Simulation summary

[HSE06-D3(BJ) on r2SCAN+rVV10 geometries] one CH4 molecule on a free-standing h-BN monolayer with a pore of four hexagons fused like pyrene (16 atoms removed), each of the 10 pore-edge atoms saturated by one H, the relaxed defect's two sides differ, and one is called the upper (remark: r2SCAN+rVV10 missed its lab check on the few such cases measured; the top lies outside the opening, and another way may avoid it; partly strain, at r2SCAN+rVV10's lattice constant; only a gas that has settled in a well meets a barrier): permeation transition-state energy relative to the gas phase = -0.098 eV
[HSE06-D3(BJ) on r2SCAN+rVV10 geometries] one Xe atom on free-standing monolayer h-BN with a 13-atom hole (the three rings about one B) whose 9 rim atoms each carry one H (remark: r2SCAN+rVV10 missed its lab check on the few such cases measured; partly strain, at r2SCAN+rVV10's lattice constant; only a gas that has settled in a well meets a barrier): permeation transition-state energy relative to the gas phase = -0.146 eV